Computed values

We ran ωB97M-V with measured sublimation enthalpies on the reaction Ru(cymene)(tmm)(g) + 28 H2O(g) → Ru(s) + 14 CO2(g) + 38 H2(g) (cymene: p-cymene, tmm: trimethylenemethane) (remark: this method missed its lab check) and found that its reaction enthalpy at 298 K is 11.80 eV. We ran ωB97M-V with measured sublimation enthalpies on the reaction MoO2F2(g) + (CH3)2NNH2(g) → Mo(s) + 2 HCN(g) + 2 H2O(g) + 2 HF(g) (remark: this method missed its lab check) and found that its reaction enthalpy at 298 K is 1.03 eV.